[r2SCAN+rVV10] tungsten trisulphide (WS3) [P4/nmm]: formation enthalpy = -0.2 eV per atom
[r2SCAN+SOC] RbSr2TlI6 [R3]: formation enthalpy = -1.8 eV per atom